Calculated properties

PET-OMat-S (machine-learned potential) predicts that the (100) surface of MoGeSi [P4/nmm] (8.5 Å film) has a surface energy of 1.8 J/m2. HSE06 gives the (100) surface of HfRhNiZn [I-4m2] (4.0 Å film) (remark: doubtful: it includes the strain energy of another functional's geometry) a surface energy of 1.9 J/m2. HSE06 gives the Zr3W3N4(100) surface [No. 5] (7.8 Å film) (remark: doubtful: it includes the strain energy of another functional's geometry) a surface energy of 2.1 J/m2. EAM (force field) predicts that the Fe7Co2(0001) surface [No. 164] (14.6 Å film) has a surface energy of 2.0 J/m2. WC gives the (110) surface of Ca2Sn2AsP [P4mm] (8.9 Å film) (remark: doubtful: it includes the strain energy of another functional's geometry) a surface energy of 0.5 J/m2. PET-OMat-S (machine-learned potential) predicts that the Bi5Se8(001) surface [No. 216] (11.9 Å film) has a surface energy of 0.1 J/m2. PET-MAD-S 1.6 (machine-learned potential) predicts that the MgPb3S4(11-20) surface [No. 166] (6.1 Å film) has a surface energy of 0.6 J/m2. HSE12 gives the Al2PSb(110) surface [No. 122] (10.3 Å film) (remark: doubtful: it includes the strain energy of another functional's geometry) a surface energy of 0.8 J/m2.